Computed values

monoclinic AcHO2 in P2_1, (100) surface, 12.7 Å thick; hybrid DFT (HSE06); electron affinity (EA): 1.00 eV
tetragonal LaPd9In2 in P4/mmm, V_Pd^0 defect (site 2 of 4), 24-atom supercell; HSE12s; DOS within ~0.4 eV of EF: 0.277 states/eV per atom
ZrTeS4 in P2/m, sheet, 4 layers; optB86b-vdW; VBM depth below vacuum: 6.06 eV
monoclinic Hf3S4Te2 in C2/m; r2SCAN-L (remark: doubtful: the average over energy may be far from the value at the Fermi level itself, and can even change the other way); DOS within ~0.4 eV of EF: 0.135 states/eV per atom
Li2InGaS4 in I-4; hybrid DFT (HSE06); volume per atom: 21.4 Å^3/atom
orthorhombic Fe3Ir in Pmmn, (100) surface, 6.0 Å thick; HISS; spin polarization near the Fermi level: -25.48 %; largest single-site spin moment (m_max): 3.270 μ_B
orthorhombic TiV2Mn in Immm; SevenNet-0 (machine-learned potential) (remark: doubtful: it relaxed to a cell whose proportions differ from the given one's by over 8%; without LO-TO splitting); highest optical phonon frequency at Γ: 250 cm⁻¹
monoclinic MoTaNbAlC3 in Pm; DFT-LDA; calculated bandgap: 0.00 eV
tetragonal Cs2SnCl2At2 in I4/mmm, Bi_Sn defect, 1/5 substitution; DFT-LDA (remark: doubtful); energy of substitution: 1.27 eV
Na2PdS2 in Cmc21, Pb substituting for Na (7-fold site), 1 in 12; AM05 (remark: doubtful: it includes the strain energy of another functional's geometry); energy of substitution: 1.78 eV
monoclinic Pb3SnTe4 in C2/m; DFT (r2SCAN); lattice constant a: 7.952 Å; cell length b: 4.591 Å; c lattice constant: 15.24 Å; density: 7.578 g/cm^3; mean nearest-neighbour (NN) spacing: 3.239 Å; average distance between Te and its 6 nearest neighbours: 3.248 Å
tetragonal KSb4F13 in I-4, V_F^0 defect (site 4 of 4), 36-atom supercell; DFT (PBEsol); total magnetization of the cell: 1 μ_B; largest single-site spin moment (m_max): 0.169 μ_B
monoclinic HfVO4 in P2_1/c, (001) surface, 14.6 Å thick; DFT (r2SCAN); surface formation energy: 1.04 J/m2
monoclinic Ge2Si2C in Cm; DFT (r2SCAN); lattice constant a: 12.07 Å; cell length b: 3.619 Å; c lattice constant: 8.838 Å
tetragonal YRu4Sn6 in I-42m, (001) surface, 9.8 Å thick; DFT (r2SCAN); surface formation energy: 1.54 J/m2
wolframite-type scandium niobate, In_Nb defect, 1/4 substitution; r2SCAN+rVV10; total magnetization of the cell: 2 μ_B; largest single-site spin moment (m_max): 0.714 μ_B
tetragonal BeCdO2 in I-42d, (110) surface, 4.9 Å thick; r2SCAN+rVV10 (remark: doubtful: it includes the strain energy of another functional's geometry); surface formation energy: 1.25 J/m2
cubic TiMnCoSn in F-43m, Mo_Mn defect, 1/8 substitution; hybrid DFT (HSE06); calculated largest energy gap near the Fermi level: 0.785 eV; calculated energy gap between occupied and unoccupied states: 0.000 eV
triclinic Ta2HfVC3 in P1; AM05 (remark: doubtful: it includes the strain energy of another functional's geometry); energy relative to the composition-weighted average of Ta2V2C3 and Ta2Hf2C3 in their C2/m forms: 44.65 meV per atom
rhombohedral SrBi2O4 in R-3m, 2D sheet, 2 monolayers; MS0; VBM depth below vacuum: 4.57 eV
trigonal TaPt3Se8 in P-3m1; r2SCAN+D3(BJ); DOS within ~0.4 eV of EF: 0.220 states/eV per atom
rhombohedral Y2C3N6 in R-3c; DFT (r2SCAN); lattice constant a: 6.452 Å; c lattice constant: 29.73 Å
cubic YbPtBi in F-43m, Al_Pt defect, 1/16 substitution; hybrid DFT (HSE06) (remark: doubtful); DOS within ~0.4 eV of EF: 0.809 states/eV per atom
orthorhombic Hf2TaCo4Ge2Si2 in Imm2; DFT (r2SCAN); density: 10.73 g/cm^3; mean nearest-neighbour (NN) spacing: 2.418 Å; lattice constant a: 3.726 Å; cell length b: 6.449 Å; c lattice constant: 12.56 Å; average distance between Ta and its 6 nearest neighbours: 2.702 Å